HfNb2Mo in Immm by DFT-r2SCAN => net magnetic moment 0.00 μB per atom
double perovskite Ba₂MnWO₆ by r2SCAN+U, quasi-harmonic to first order => mean linear thermal expansion at 300 K by r2SCAN+U 10.1 10⁻⁶/K, mean linear thermal expansion from 300 to 1000 K by r2SCAN+U 11.1 10⁻⁶/K, mean Grüneisen parameter at 300 K by r2SCAN+U 1.64, thermal pressure coefficient at 300 K by r2SCAN+U 4.00 MPa/K
NiAs-type ScTe in P63/mmc, (10-10) surface by DFT-PBEsol => surface energy 0.71 J/m²
Zr2NbSi2 in P4/mbm, (211) surface by DFT-r2SCAN => work function 3.91 eV